At the a collision-limit estimate on r2SCAN-D4//PBE0-D3(BJ) level, the gas-phase reaction CHI3 → CHI2 + I (remark: not checked against measurements) shows a log10 of an upper bound on the high-pressure rate constant in s⁻¹ (200 °C) of -0.8, a log10 of an upper bound on the high-pressure rate constant in s⁻¹ (300 °C) of 2.4 and a log10 of an upper bound on the high-pressure rate constant in s⁻¹ (400 °C) of 4.6.
According to DD-RSH-CAM, Ta at an interstitial site (Ta$_\text{i}$) in HfZrO$_{4}$ in P$\bar{1}$, No. 2 (chemically ordered alloy) (remark: a lower state may be missing; an unsure finite-size correction; this method missed its lab check on levels) has a zero phonon line (electron capture at charge +5) of 3.74 eV, a relaxation energy (electron capture at charge +5) of 1.17 eV, an emission peak if radiative (electron capture at charge +5) of 2.57 eV and an emission width at 300 K (electron capture at charge +5) of 0.71 eV.
According to r2SCAN on r2SCAN+rVV10 geometries, a W atom (in F3W; bonded to 3 F, and to 2 Mo of the surface) of the adsorbed product of the step WF4* → WF3* + F* (earlier: WF6 dissociates at its bond to F, then the fragment gives F to the face) on clean Mo(110) (at a coverage of 0.89/nm²) (remark: the product may have lower forms) has a Bader charge of W (ground state) of 1.25 e, a Bader charge of W (with the core hole, counting its charge) of 0.82 e and an adsorbate's gain of Bader electrons with the core hole (which overstates the charge transfer) of 1.35.
At the r2SCAN with HSE06 band edges level, Al at an interstitial site (Al$_\text{i}$) in sellaite (MgF$_{2}$) (chemical potentials referenced to the elemental phases) (remark: a lower state may be missing; an unsure finite-size correction; not checked against measurements) shows a formation energy with Fermi level in mid gap of -0.13 eV and a most stable charge with Fermi level in mid gap of 3 e.
According to CCSD(T)//ωB97X-D3(BJ), the electron-induced ion-pair dissociation of gaseous Ir(CO)(N$_{2}$) into N$_{2}$⁺ and Ir(CO)⁻ (remark: not checked against measurements; includes a large, rough spin-orbit shift) has a thermochemical threshold energy at 0 K of 15.14 eV.
According to ωB97M-V/C-PCM//B3LYP-D4, the aqueous cleavage of the Si-O bond of Si(CH3)2(OH)-OSi(OH)3 (a cluster model of a low-k organosilicate) by water (helped by H3PO4) (3 further explicit waters, etchant at 1 mol/L, associative path) (remark: this method missed its lab check) has a Gibbs energy barrier at 25 °C (largest rise from the reactants or any minimum reached first) of 103.1 kJ/mol and a log10 of the Eyring rate per bond in s⁻¹ (25 °C, 1 mol/L of etchant) of -5.3.
At the DFT (PBEsol) level, anatase TiO2 with 2 Al for Ti and 2 Sb for Ti in 8 formula units (lowest arrangement found, stress-free) (remark: the same calculation in r2SCAN+rVV10 missed its lab check; these methods wrongly put other TiO2 phases below rutile) shows an energy relative to the rutile phase of 81.6 meV per formula unit.
According to a mean-field microkinetic model on optB88-vdW//rev-vdW-DF2 (worse than guessing on published processes), thermal atomic layer deposition of NiSi on the Ni/Si-terminated (111) surface of NiSi by sequential exposure to Ni(acac)2 and Si$_{3}$H$_{8}$ (doses: 10 Pa for 2 s then 100 Pa for 10 s, with 5 s purges, acac: acetylacetonate) (remark: this model missed its lab check; growth from the precursor alone may be false; the model has no sink for the precursor's carbon, so any that stays limits growth; saturation is unsure, as dense layers rebuild the surface; no growth of NiSi, with solid SiO2 favoured; that may be false, as this functional puts deposition too far uphill) has a net Ni growth per cycle (100 °C) of 0.00 atoms/nm², a net Si growth per cycle (100 °C) of 0.00 atoms/nm², a net Ni growth per cycle (400 °C) of 0.00 atoms/nm² and a net Si growth per cycle (400 °C) of 0.00 atoms/nm².
At the DFT (PBEsol) level, a single Mo adatom on Au(111) (remark: the same calculation in r2SCAN+rVV10 missed its lab check on metal adatoms) shows an adsorption energy from the free atom (negative if bound) of -2.915 eV.
According to ωB97X-D3(BJ), gaseous NH2 (name: amino radical) has a zero-point energy of 0.522 eV.
At the HISS level, O vacancy in the vicinity of the a-InGaZn$_{4}$O$_{7}$/a-Al$_{2}$O$_{3}$ interface (a-InGaZn$_{4}$O$_{7}$ side, 5.0 Å from interface 1, local coordination 1 Ga + 3 Zn) (remark: one site in one model; a metastable level in HSE06; the glass itself may hold the carrier; includes a wider rearrangement of the stack; a lower structure may be missing; the same calculation in HSE06 missed its lab check) shows a transition level above valence band of amorphous InGaZn4O7 (+2/+1) of 3.17 eV.
According to DFT-LDA, ZB GaN containing 12.5% magnesium and 12.5% hafnium (cation basis) (stress-free, Ga$_{36}$Mg$_{6}$Hf$_{6}$N$_{48}$ SQS supercell, one configuration) (remark: not checked against measurements) has a lattice constant a of 4.535 Å.